* PtPdGeSi [Pmc21], [001] axis strained uniaxially by +0.8%: r2SCAN meta-GGA calculated energy gap 0.0 eV